Task: estimate the DFT (LDA) result for SnS-type Si$_{2}$SeTe monolayer, SiSe side up and SiTe side down (zero-polarization structure, full cell relaxation) (remark: not checked against measurements; rough, as the gap is nearly or fully closed; the gap closes away from the polar form, so it's sensitive to the k-mesh; the gap closes, so it's sensitive to the k-mesh).
Answer: energy relative to the polar phase 49.45 meV per 4-atom cell

Task: estimate the optB88-vdW//rev-vdW-DF2 result for the reaction Ru(CH3)Cp(CO)2* → RuCp(CO)2* + CH3* on Ru(0001) precovered with 7.5 NH per nm² (slab area 1.59 × 10⁻¹⁴ cm² per cell) (remark: the same calculation in rev-vdW-DF2 missed its lab check on clean surfaces' barriers; the layer has a lower arrangement that the search missed).
Answer: barrier height from the adsorbed reactant to the transition state 1.00 eV, E$_{a}$,app (from the gas-phase reactant) -1.02 eV and TS energy shift, covered minus clean surface, gas-referenced 1.18 eV

Q: What does binary-encounter-Bethe (BEB) theory on G0W0 levels//ωB97X-D3(BJ) give for gaseous GeEt4 (name: tetraethylgermane) (remark: not checked against measurements)?
A: The rate coefficient for ionization by electron impact (Maxwell–Boltzmann distribution, k_BT_e = 2 eV) is 6.7e-16 m³/s, the rate coefficient for ionization by electron impact (Maxwell–Boltzmann distribution, k_BT_e = 3 eV) is 5.7e-15 m³/s, the rate coefficient for ionization by electron impact (Maxwell–Boltzmann distribution, k_BT_e = 5 eV) is 3.8e-14 m³/s and the rate coefficient for ionization by electron impact (Maxwell–Boltzmann distribution, k_BT_e = 10 eV) is 2e-13 m³/s.

Q: What does transition-state theory on HSE06-D3(BJ)//r2SCAN+rVV10 give for the etch step (*N)2(*NH)SiH + HF(g) + H2O(g) → (*N)2SiHF···*NH2 + H2O(g) (HF adding across the Si-N back bond (to *NH), with H2O as the proton's relay) on β-phase Si$_{3}$N$_{4}$ (0001) surface functionalized with NH$_{2}$ at 6.0 groups/nm² and NH at 6.0 groups/nm² (simulation box with 1.50 nm² in-plane area) (remark: r2SCAN+rVV10 missed its lab check on barriers; the products lie above the transition state)?
A: The log10 of the rate constant in s⁻¹ for passage from the adsorbed state through the TS at 25 °C is -5.4, the log10 of the rate constant in s⁻¹ for passage from the adsorbed state through the TS at 250 °C is 2.2 and the log10 of the rate constant in s⁻¹ for passage from the adsorbed state through the TS at 600 °C is 6.2.